Computed values

Q: What does PBEsol on HSE06 geometries give for the model's only O atom bonded to three Al and one Ga in the amorphous Al2O3 in a stack of amorphous Al<sub>2</sub>O<sub>3</sub> film on amorphous InGa<sub>3</sub>Zn<sub>2</sub>O<sub>8</sub> (remark: atoms' shifts narrowly missed their lab check; one small model of the interface; includes this model's interface dipole)?
A: The O 1s initial-state CLS with respect to the average line position in the a-InGa<sub>3</sub>Zn<sub>2</sub>O<sub>8</sub> interior is -0.22 eV.

Task: estimate the transition-state theory on r2SCAN+rVV10 result for the reaction Si-O + HF → Si-F + H-O of one molecule with one Si-O bond in amorphous Si<sub>36</sub>F<sub>8</sub>O<sub>68</sub> representing fluorosilicate glass (SiOF) with 7 at.% F (at one 1.62 Å bond picked as typical, with the attacked Si bonded to 4 O, and the leaving O to 2 Si at an angle of 150° to the bond) (remark: not checked against measurements; the glass is a bond-switching model; may be several orders of magnitude too high; no tunnelling or back reaction).
Answer: log10 of the rate constant in s⁻¹ from the pre-reaction complex at 25 °C -9.7 and base-10 logarithm of the per-bond reaction rate in s⁻¹ under equilibrium with the gas phase (p = 1 bar, T = 25 °C) -11.3

Task: estimate the HSE06 at r2SCAN's lattice result for the barium–nitrogen complex (BaHf–NO) in m-hafnium oxide (charge +2, at a 3-fold site of O, C1 symmetry, local vibrational mode: the highest of 2, mainly a stretch of O-N) (remark: its lab check passed, but had no case like this).
Answer: harmonic frequency 1197 cm⁻¹

Task: estimate the a mean-field microkinetic model on r2SCAN+rVV10//rev-vdW-DF2 (worse than guessing on published processes) result for Mo thermal ALD on Mo(110) with Mo(CH<sub>2</sub>CHCHCH<sub>2</sub>)<sub>3</sub> as the precursor and HCHO as the co-reactant (doses: 10 Pa for 2 s then 100 Pa for 10 s, with 5 s purges) (remark: this model missed its lab check; the precursor already loosens a ligand as it lands; the model has no sink for the precursor's carbon, so any that stays limits growth; saturation is unsure, as dense layers rebuild the surface; no growth of Mo, with solid C favoured; that may be false, as this functional puts deposition too far uphill).
Answer: net growth per cycle of molybdenum at a deposition temperature of 100 °C 0.00 atoms/nm², net growth per cycle of molybdenum at a deposition temperature of 200 °C 0.00 atoms/nm² and net growth per cycle of molybdenum at a deposition temperature of 400 °C 0.00 atoms/nm²

Task: estimate the r2SCAN+rVV10 result for SiMe3(OH) adsorbed on bare W(110) (coverage 0.88 per nm², intact).
Answer: surface distortion energy 0.11 eV, adsorbate preparation energy 0.12 eV, interaction energy between the distorted adsorbate and distorted surface -1.47 eV and adsorption energy contribution from nonlocal vdW correlation -0.45 eV

Task: estimate the B2GP-PLYP-D3(BJ)//ωB97X-D3(BJ) result for the gas-phase dissociative electron attachment e⁻ + nHexNH2 → CH3CH2CH2CH2CH2 + CH2NH2⁻ (parent molecule: hexylamine) (remark: not checked against measurements).
Answer: 0 K thermochemical threshold energy 3.99 eV

Q: What does HSE06 give for interstitial potassium (K<sub>i</sub>) in indium gallium zinc oxide (R3m, #160) (with the pure elements as reservoirs) (remark: a lower state may be missing; not checked against measurements)?
A: The formation energy with the Fermi level at midgap is 2.17 eV, the energetically most favorable charge state, Fermi level halfway between VBM and CBM is 1 e and the formation energy in the +1 charge state with the Fermi level at the valence band maximum is 0.66 eV.

Task: estimate the RPBE//r2SCAN+rVV10 result for (010)-oriented β-Ga<sub>2</sub>O<sub>3</sub> with a hydroxylated surface (5.8 terminal and 5.8 bridging OH/nm² before exchange) on which fluorine has displaced 11.6 OH/nm² (1.37 nm² cell) (remark: a rebuilt layer, which a real surface needn't reach).
Answer: shift of the vacuum level from the unmodified surface, relative to the potential deep in the slab 2.62 eV